Formula & Space group & Functional & Result \\
\hline
Zn$_3$B$_7$O$_{13}$Cl boracite & - & DFT (r2SCAN) & mean atoms-in-molecules (AIM) charge on Zn 1.40 e; mean atoms-in-molecules (AIM) charge on B 2.44 e; mean atoms-in-molecules (AIM) charge on O -1.58 e; mean atoms-in-molecules (AIM) charge on Cl -0.66 e \\
K4BaV6O18 & R3c & DFT (r2SCAN) & mean atoms-in-molecules (AIM) charge on K 0.89 e; mean atoms-in-molecules (AIM) charge on Ba 1.68 e; mean atoms-in-molecules (AIM) charge on V 2.25 e; mean atoms-in-molecules (AIM) charge on O -1.04 e \\
UGdLiF$_8$ & I-4, No. 82 & r²SCAN+U & mean atoms-in-molecules (AIM) charge on Li 0.92 e; mean atoms-in-molecules (AIM) charge on Gd 2.36 e; mean atoms-in-molecules (AIM) charge on U 2.92 e; mean atoms-in-molecules (AIM) charge on F -0.78 e \\
NbLiRb$_2$S$_4$ & Fddd, No. 70 & r²SCAN+rVV10 & mean atoms-in-molecules (AIM) charge on Rb 0.85 e; mean atoms-in-molecules (AIM) charge on Li 0.87 e; mean atoms-in-molecules (AIM) charge on Nb 1.89 e; mean atoms-in-molecules (AIM) charge on S -1.11 e \\
Ti$_5$As$_2$S & Pbam, No. 55 & DFT (r2SCAN) & mean atoms-in-molecules (AIM) charge on Ti 1.11 e; mean atoms-in-molecules (AIM) charge on As -1.89 e; mean atoms-in-molecules (AIM) charge on S -1.76 e \\
Lu5Ge3O & I4/mcm & DFT (r2SCAN) & mean atoms-in-molecules (AIM) charge on Lu 1.56 e; mean atoms-in-molecules (AIM) charge on Ge -2.11 e; mean atoms-in-molecules (AIM) charge on O -1.47 e \\
NaCl-type TlBr & - & r²SCAN+rVV10 & mean atoms-in-molecules (AIM) charge on Tl 0.67 e; mean atoms-in-molecules (AIM) charge on Br -0.67 e \\
Ni$_4$Cr & I4/m, No. 87 & DFT (r2SCAN) & mean atoms-in-molecules (AIM) charge on Cr 0.85 e; mean atoms-in-molecules (AIM) charge on Ni -0.21 e \\